Calculated properties

We ran DFT (PBEsol) on monoclinic Hf₀.₅Zr₀.₅O₂ (P21/c) alloyed with Y and W at 12.5% and 6.25% of the metal sites, respectively (no applied stress, one SQS realization with cell contents Hf₁₃Zr₁₃Y₄W₂O₆₄) (remark: not checked against measurements) and found that its mean optical permittivity is 5.20.
We ran DFT-LDA on tetragonal (P42/nmc) ZrO₂:Ga,F with Ga at a cation-site fraction of 6.25% and F at an anion-site fraction of 3.12% (no applied stress, one SQS realization with cell contents Zr₃₀Ga₂O₆₂F₂) (remark: not checked against measurements) and found that its mean optical permittivity is 5.43.
When Hf₀.₅Zr₀.₅O₂, tetragonal, S.G. P42/nmc, cation sites 6.25% La and 6.25% Ta (polar-phase (001) in-plane lattice, ε∥ = -2%, this phase in its lowest-energy epitaxial orientation, single quasirandom Hf₁₄Zr₁₄La₂Ta₂O₆₄ supercell) is calculated with DFT (PBEsol) (remark: not checked against measurements), the mean optical permittivity is 5.40.
We ran DFT (PBEsol) on tetragonal (P42/nmc) Hf₀.₅Zr₀.₅O₂ doped with 12.5 at.% Ti (cation basis) (polar-phase (111) in-plane lattice, ε∥ = 0%, this phase in its lowest-energy epitaxial orientation, single quasirandom Hf₁₄Zr₁₄Ti₄O₆₄ supercell) (remark: not checked against measurements; the tetragonal cell is distorted, and is tetragonal only on average) and found that its mean optical permittivity is 5.51.
We ran DFT (PBEsol) on germanium-doped ZrO₂, monoclinic P21/c polymorph, 12.5% cation-site doping (no applied stress, one SQS realization with cell contents Zr₂₈Ge₄O₆₄) (remark: not checked against measurements) and found that its mean optical permittivity is 5.21.
When tetragonal (P42/nmc) Hf0.5Zr0.5O2 with Er on 12.5% of the cation sites and compensating vacancies on 3.12% of the O sites (stress-free, one quasi-random Hf14Zr14Er4O62 cell) is calculated with HSE06 hybrid DFT (remark: not checked against measurements; the tetragonal cell is distorted, and is tetragonal only on average), the mean optical permittivity is 4.48.
We ran HSE06 hybrid DFT on 12.5 cat.% Gd + 6.25 cat.% Ti co-doped tetragonal ZrO₂ (P42/nmc) with compensating O vacancies on 3.12% of O sites (no applied stress, one SQS realization with cell contents Zr₂₆Gd₄Ti₂O₆₂) (remark: not checked against measurements; the tetragonal cell is distorted, and is tetragonal only on average; the cell is held, and may deform if free) and found that its mean optical permittivity is 4.66.
We ran DFT (PBEsol) on ZrO₂:Bi (18.8 cat%) in the monoclinic P21/c phase with compensating V_O on 4.69% of sites (no applied stress, one SQS realization with cell contents Zr₂₆Bi₆O₆₁) (remark: not checked against measurements) and found that its mean optical permittivity is 5.64.
When P21/c Hf₀.₅Zr₀.₅O₂ co-doped with 6.25% Gd and 3.12% Ce on the cation sublattice, charge-compensated by vacancies on 1.56% of O sites (no applied stress, one SQS realization with cell contents Zr₁₅Hf₁₄Gd₂CeO₆₃) is calculated with r2SCAN+rVV10 (remark: not checked against measurements), the mean optical permittivity is 4.73.
We ran r2SCAN+rVV10 on monoclinic (P21/c) ZrO2 with Ga on 12.5% of the cation sites and Ta on 12.5% of the cation sites (stress-free, one quasi-random Zr24Ga4Ta4O64 cell) (remark: not checked against measurements) and found that its mean optical permittivity is 4.90.
When tetragonal (P42/nmc) Hf₀.₅Zr₀.₅O₂:Al,F with Al at a cation-site fraction of 12.5% and F at an anion-site fraction of 6.25% (no applied stress, one SQS realization with cell contents Hf₁₄Zr₁₄Al₄O₆₀F₄) is calculated with r2SCAN meta-GGA (remark: not checked against measurements; the tetragonal cell is distorted, and is tetragonal only on average), the mean optical permittivity is 4.53.
When baddeleyite-type ZrO₂ (P21/c) containing compensating V_O on 3.12% of the O sublattice and 12.5% La (cation basis) that fills in turn neighboring cation planes whose normal is the polar phase's b axis (σ = 0, Zr₂₈La₄O₆₂ supercell) is calculated with DFT (PBEsol) (remark: not checked against measurements), the mean optical permittivity is 5.22.